Simulation summary

At the r2SCAN + one-dimensional multiphonon theory with HSE06 coupling level, a Ta interstitial defect in ZB GaAs (total spin moment of 3 μB in the +2 charge state and 2 μB in the +1 charge state) (remark: other routes probably dominate; such values missed their lab check badly, and real capture can be far faster) shows a hole capture cross-section σ_p at 300 K via direct multiphonon emission, defect charge q = +1 before capture of 1.6e-21 cm². At the r2SCAN+rVV10 level, a surface Cu atom (bonded to 9 Cu, and to W of the adsorbate; 0.3 Å below the adsorbate-free surface's top heavy atom) beside the adsorbed product of the step WCl5 → WCl4* + Cl* on pristine copper (111) substrate (coverage = 1.14/nm2) (remark: may be in another magnetic state; the product may have lower forms) shows a shortest Cu–Cu bond length of 2.34 angstrom, a Cu-Cu bond length (max) of 2.57 angstrom and a Cu–W bond length to the adsorbate of 2.31 angstrom. According to r²SCAN, an O atom (bonded to 4 In; 2.96 Å from the defect) at an O vacancy (charge +2; the missing O was bonded to 3 In and 1 Ga; nearest metals In at 2.2 Å, Ga at 2.2 Å, In at 2.3 Å, In at 2.5 Å and In at 3.3 Å) in amorphous In-Ga-O with In:Ga = 3:1 (remark: not checked against measurements; a learned potential made the glass; the structure isn't a minimum in HSE06; without the cell's charged background, about 0.2 eV higher per unit of positive charge; with the core hole its sign may differ) has an initial-state ΔBE(O 1s) vs. the O mean in the defect-free film of 0.02 eV and a change in the atom's initial-state O 1s binding energy on introducing the defect of 0.36 eV. According to HSE06 ΔSCF on r2SCAN+rVV10 geometries, a C atom (bonded to 3 H and N; one of 8 alike) of intact adsorbed Hf(NMe2)4 on AlN(10-10), with one F on each top Al and one H on each top N (coverage = 1.08/nm2) (remark: not checked against measurements) has a core-level shift of C 1s, referenced to C bonded to 3 H and N in isolated Hf(NMe2)4, mean of 8 such atoms of 0.46 eV. According to HSE06, monoclinic (P21/c) HfO2 with C on 1.56% of the anion sites and compensating vacancies on 1.56% of the O sites (stress-free, Hf32CO62 cell) (remark: not checked against measurements) has a calculated bandgap energy (counting any defect levels) of 3.70 eV. At the r2SCAN molecular dynamics level, the recoil ejection of HfCl from the surface of initially clean m-HfO2(-111) carrying 0.8 added HCl per nm² (kick along the outward normal to the entire HfCl group with the ligands it shares with neighbours, 6 Hf–O and 2 Cl–Hf surface bonds, Hf 1.82 Å beneath the top atom, cell area 1.31 nm², 0 K) (remark: not checked against measurements) shows an estimated residual outward kinetic energy of HfClO2 after escape, for a recoil energy of 22.91 eV of 0.70 eV, an estimated residual outward kinetic energy of HfClO2 after escape, for a recoil energy of 26.74 eV of 3.47 eV and an estimated residual outward kinetic energy of HfClO2 after escape, for a recoil energy of 34 eV of 8.78 eV. According to optB86b-vdW on r2SCAN geometries, K diffusing by the vacancy mechanism in AlOs in Pm-3m (replacing aluminum, with an aluminum-site vacancy as its partner) (remark: the same calculation in r2SCAN missed its lab check) has an E_a for diffusion at constant c_v of 2.14 eV. At the r²SCAN level, an O atom (bonded to 1 In and 3 Zn; 3.65 Å from the defect) at an O vacancy (charge +2; the missing O was bonded to 2 In and 2 Zn; nearest metals Zn at 2.3 Å, Zn at 2.3 Å, In at 2.7 Å, In at 3.0 Å and Zn at 3.0 Å) in amorphous In-Zn-O with In:Zn = 1:2 (remark: such values missed their lab check; a learned potential made the glass) shows a ¹⁷O QCC (C_Q) of -2.62 MHz and a quadrupole asymmetry parameter η of 0.29. At the HSE06 (partly with r2SCAN force constants) + T-matrix and Boltzmann transport level, Li on C's site in 3C-SiC in F-43m (charge +1, 2 unpaired electrons, Li relaxed off the site, like an interstitial beside a vacancy, no free-carrier scattering, 1e20 defects/cm³) (remark: the same calculation in r2SCAN missed its lab check on dopants that give free carriers; the defect's scattering is probably a little low; leaves out scattering by the defect's spin or reorientation; may not be converged in the phonon mesh; from a small supercell, whose images affect the defect strongly; rough, as a distortion around the defect is nearly unstable) shows a κ_lat(200 K) of 91.4 W/mK, a κ_lat(400 K) of 83.1 W/mK and a κ_lat(600 K) of 70.0 W/mK. At the G0W0@ωB97X-D3(BJ)//ωB97X-D3(BJ) level, gaseous TiCl2(NH3) (name: amminedichlorotitanium) (remark: not checked against measurements) shows a binding energy of occupied level 7, counted from the highest, with levels of like energy grouped of 14.3 eV, a binding energy of occupied level 8, counted from the highest, with levels of like energy grouped of 18.9 eV, a binding energy of occupied level 9, counted from the highest, with levels of like energy grouped of 23.4 eV and a binding energy of occupied level 10, counted from the highest, with levels of like energy grouped of 30.0 eV. At the r2SCAN+rVV10 level, an N atom (bonded to 2 C and In; accepting an H bond from O) of intact adsorbed In(NMe2)3 on amorphous InGaZnO4 surface at a coverage of 6.9 OH per nm² (coverage = 0.86/nm2) (remark: one small patch, and a learned potential made the glass; the surface is metastable, as it has a lower form) shows a minimum N–C bond length of 1.46 angstrom, a longest N-C bond distance of 1.47 angstrom, a bond length d(N-In) of 2.09 angstrom, a H-to-acceptor distance in the hydrogen bond received from oxygen of 1.60 angstrom and a vertical offset Δz from the highest non-H atom of the pre-adsorption surface of 0.6 angstrom. At the TASK on r2SCAN geometries level, W-doped cubic SrTiO3 (Pm-3m) with 3.7% of the Ti sites substituted (6.2×10²⁰ cm⁻³) (neutral dopants on a regular lattice, r2SCAN cell of the dopant-free crystal, SOC off) (remark: not checked against measurements) shows an energy shift on doping of the lowest component of the split conduction band minimum of -0.040 eV, a spectral weight of the lowest CBM-derived level of 67 %, a shift of the second-lowest split CBM level upon doping of 0.109 eV and a spectral weight of the second-lowest level of the split conduction band edge of 32 %. At the PBEsol level, HfN in Fm-3m (fully relaxed (111)[11-2] shear deformation) shows a shear stress based on instantaneous area at a shear strain γ of 21% of 34.8 GPa and a shear stress based on instantaneous area at a shear strain γ of 24.5% of 38.5 GPa. According to r2SCAN+rVV10//rev-vdW-DF2, the reaction HCOOH* + I* → HCOO* + HI* on Mo(110) precovered with 5.3 I per nm² (1.12 nm² cell) (remark: not checked against measurements; the layer rearranges into a higher form than its reference, and a lower one may exist) has a Δ_rE for separately adsorbed species of 0.85 eV. According to HSE06, Cl on O's site next to Ta on Zr's site in monoclinic ZrO2 in P21/c (charge +1, spin 1/2, on the O site with 3 Zr at a mean 2.09 Å, about C1 symmetry, nucleus: Ta with 6 O at 2.03 to 2.20 Å and 1 Cl at 2.37 Å, part of the defect and with the most spin) (remark: transition-metal guests' couplings missed their lab check; much of the isotropic part may be the PAW potential's error; the PAW potential made test molecules' isotropic parts too large; the orbital term is left out, and may be large; the isotropic part lacks core polarization; in a test radical the isotropic part was over 25% off the all-electron value) has an A(¹⁸¹Ta) principal component (smallest in magnitude) of -316 MHz, a principal ¹⁸¹Ta HFCC (second largest in magnitude) of -417 MHz and a ¹⁸¹Ta A-tensor principal component with the largest absolute value of -518 MHz. According to LAK + Landauer transport, Σ3 (111)[1-10] symmetric tilt grain boundary of CsCl-structured NiAl with substitutional Sn on Ni sites (with 1.76 solute atoms per square nanometre) (remark: the same calculation in r2SCAN missed its lab check on pure metals' clean boundaries; may not be converged) has an added area-specific resistance vs. the undoped boundary of 0.122 fΩ m², a specific resistance of 0.840 fΩ m², a mean electron reflection probability of 47.5 % and an area-normalized Landauer conductance of 0.5661 ×10¹⁵ S/m².